Within transition-state theory on rev-vdW-DF2//r²SCAN+rVV10, MoCl5 adsorbed on a full inhibitor layer of butanethiol (bound by BuSH → C4H9S* + ½ H2; 5.9 per nm²), less one molecule per cell, on clean (100) facet of Cu (1.01 nm² periodic slab model) (remark: not checked against measurements; it binds more strongly between the inhibitors; the adsorbed precursor is ionized, so this holds only at about one per cell; the reference layer relaxed to a lower form; with estimated vibrations) is found to have an activation energy of non-dissociative desorption at 400 °C (Arrhenius) of 1.37 eV, a log10 of the rate constant for non-dissociative desorption in s⁻¹ at 250 °C of 3.6, a log10 of the rate constant for non-dissociative desorption in s⁻¹ at 400 °C of 6.6 and a log10 of the rate constant for non-dissociative desorption in s⁻¹ at 550 °C of 8.4.

The reaction Ru(tmm)(CO)3 → Ru(tmm)(CO)2* + CO (Ru(tmm)(CO)3 = tricarbonyl(trimethylenemethane)ruthenium) at a full inhibitor layer of aniline (bound by aniline → aniline*; 0.9 per nm²) on F-terminated amorphous Al$_{2}$O$_{3}$ (7.2 F nm⁻²) (10 Pa gas pressure, 1.11 nm² cell) was studied in transition-state theory on ωB97M-V//r²SCAN+rVV10 (remark: not checked against measurements; an unconfirmed saddle; one patch of a glass that a learned potential made; the slab has a lower form; with estimated vibrations), where its log10(r$_{net}$ / s⁻¹) per site at 150 °C, competing reactions neglected equals -13.6, its log10(r$_{net}$ / s⁻¹) per site at 250 °C, competing reactions neglected equals -11.2 and its log10(r$_{net}$ / s⁻¹) per site at 350 °C, competing reactions neglected equals -9.5.

The reaction Mo(NtBu)2(NMe2)* + H2 → MoH(NtBu)2* + HNMe2 on amorphous WO3 with 4.1 OH per nm² (a model of tungsten's native oxide), carrying the product of O-H* + Mo(NtBu)2(NMe2)2 → O-Mo(NtBu)2(NMe2)* + HNMe2 (10 Pa gas pressure, 1.46 nm² cell) was studied in transition-state theory on optB88-vdW//r²SCAN+rVV10 (remark: not checked against measurements; one patch of a glass that a learned potential made; the precursor's own reaction is doubtful), where its Arrhenius activation energy of the reaction from the adsorbed state at 250 °C equals 1.40 eV, its common logarithm of the forward reaction rate coefficient (per second, from the adsorbed state) at 250 °C equals -2.6, its log10(k$_{rev}$/s⁻¹) at 250 °C equals 1.9, its Arrhenius activation energy for product desorption into the gas phase at 250 °C equals 0.68 eV, its log10 k in s⁻¹ for the product desorption step at 250 °C equals 11.0 and its decadic logarithm of the reaction probability per incident molecule at 250 °C equals -15.4.

Within transition-state theory on r²SCAN+rVV10, the reaction MoF6 → MoF6* (between the inhibitors) at a full inhibitor layer of butanal (bound by butanal → C4H7O* + ½ H2; 5.9 per nm²), less one molecule per cell, on clean (110) facet of Mo (10 Pa gas pressure, 1.54 nm² cell) (remark: not checked against measurements; from a constrained structure, not a true saddle; the adsorbed precursor is ionized, so this holds only at about one per cell; the top may be a constrained point on the way into the layer; with estimated vibrations) is found to have a log10 of the pre-exponential factor for the reaction from the adsorbed state in s⁻¹ at 400 °C of 12.2 and a common logarithm of the forward reaction rate coefficient (per second, from the adsorbed state) at 400 °C of 8.6.

HfCl4 adsorbed on a full inhibitor layer of butanethiol (bound by BuSH + OH* → C4H9S* + H2O; 3.8 per nm²), less one molecule per cell, on model ruthenium native oxide, disordered RuO$_{2}$ on Ru(0001), OH density 3.8 per nm² (10 Pa gas pressure, 1.57 nm² cell) was studied in transition-state theory on optB88-vdW//r²SCAN+rVV10 (remark: not checked against measurements; its electronic state is in doubt; one patch of a glass that a learned potential made; the reference layer relaxed to a lower form; with estimated vibrations), where its base-10 logarithm of the equilibrium fractional coverage of the intact adsorbate at 250 °C, without reactions equals -0.4.

Within optB88-vdW//r²SCAN+rVV10, bis(ethylcyclopentadienyl)ruthenium adsorbed on a full inhibitor layer of octylphosphonic acid (bound by OctPO3H2 → PC8H18O3* + ½ H2; 5.0 per nm²), less one molecule per cell, on bare TiN(100) (1.78 nm² cell) (remark: not checked against measurements; its electronic state is in doubt) is found to have a molecular adsorption energy (negative if bound) of -0.74 eV.

The reaction O-H* + MoO2Cl2 → O-MoO2Cl* + HCl at a full inhibitor layer of aniline (bound by aniline + NH2* → C6H6N* + NH3; 3.8 per nm²) on monoclinic HfO$_{2}$(001) after amination to coverages of 3.8 nm⁻² bridging NH$_{2}$ and 3.8 nm⁻² bridging OH (10 Pa gas pressure, 1.06 nm² cell) was studied in transition-state theory on optB88-vdW//r²SCAN+rVV10 (remark: not checked against measurements; from a constrained structure, not a true saddle; other bonds change too; the slab has a lower form; with estimated vibrations), where its log10(r$_{net}$ / s⁻¹) per site at 250 °C, competing reactions neglected equals -12.6, its log10(r$_{net}$ / s⁻¹) per site at 400 °C, competing reactions neglected equals -10.0 and its log10(r$_{net}$ / s⁻¹) per site at 550 °C, competing reactions neglected equals -8.3.

The reaction AlMe2(OiPr) → AlMe(OiPr)* + Me* (AlMe2(OiPr) = isopropoxodimethylaluminium) at a full inhibitor layer of butanethiol (bound by BuSH → C4H9S* + ½ H2; 6.1 per nm²) on clean (110) facet of W (1.48 nm² periodic slab model) was studied in optB88-vdW//r²SCAN+rVV10 (remark: not checked against measurements; the inhibitors move aside, over an unknown barrier), where its ΔE$_{r}$ for forming the adsorbed products from the non-interacting reactants equals 3.07 eV.

The reaction MoH(C5H5)2* + H2 → MoH2(C5H5)2* + H* (with that H on an atom that held the fragment, and then MoC10H12 leaves to the gas) on amorphous SiO$_{2}$ with 4.1 OH per nm² after the reaction O-H* + MoCp2H2 → O-MoH(C$_{5}$H$_{5}$)$_{2}$* + H$_{2}$ (10 Pa gas pressure, 1.45 nm² cell) was studied in transition-state theory on r²SCAN+rVV10 (remark: not checked against measurements; an approximate top, which may be no true saddle; an upper limit; one patch of a glass that a learned potential made; the precursor's own reaction is doubtful; the slab has a lower form), where its log10(r$_{net}$ / s⁻¹) per site at 150 °C, competing reactions neglected equals -10.2, its log10(r$_{net}$ / s⁻¹) per site at 250 °C, competing reactions neglected equals -7.6, its log10(r$_{net}$ / s⁻¹) per site at 350 °C, competing reactions neglected equals -5.8 and its log10(r$_{net}$ / s⁻¹) per site at 450 °C, competing reactions neglected equals -4.5.

Within transition-state theory on optB88-vdW//r²SCAN+rVV10, tricarbonyl(trimethylenemethane)ruthenium adsorbed on a full inhibitor layer of 1,2-ethanedithiol (bound by ethanedithiol → C2H5S2* + ½ H2; 3.2 per nm²) on clean (0001) facet of Ru (10 Pa gas pressure, 1.57 nm² cell) (remark: not checked against measurements; with estimated vibrations) is found to have a base-10 logarithm of the equilibrium fractional coverage of the intact adsorbate at 250 °C, without reactions of -9.5.

The reaction C5H7O2* + H2O → Hacac + OH* at a full inhibitor layer of acetylacetone (enol) (bound by Hacac → C5H7O2* + ½ H2; 2.4 per nm²) on clean (111) facet of Pt (1.67 nm² periodic slab model) was studied in RPBE//r²SCAN+rVV10 (remark: r2SCAN+rVV10 missed its lab check on layers' densities and losses; other bonds change too), where its ΔE$_{r}$ for forming the adsorbed products from the non-interacting reactants equals 0.82 eV, its energy of the separated products relative to the separated reactants equals -0.48 eV and its by-product desorption energy equals -1.30 eV.

Within r²SCAN+rVV10, the reaction MoF6 → MoF5* + F* on clean CoSi$_{2}$(111) surface with Si-Co-Si trilayer termination (1.10 nm² periodic slab model) (remark: this method missed its lab check on barriers; a higher saddle may lie on the way; a lower path may exist; a structure isn't fully relaxed; includes a rearrangement of the surface; other bonds change too; the adsorbed molecule has a nearly broken bond; the saddle covers only part of the step; the saddle may be that of another motion) is found to have a ΔE‡ (from the adsorbed state) of 0.64 eV.